Cs2PbSnGeTe4 (#8) was studied in r2SCAN-L (remark: doubtful: it includes the strain energy of another functional's geometry), where its energy of mixing from Cs2PbSn2Te4 and Cs2PbGe2Te4 in the C2/m structure equals -3.369 meV/atom.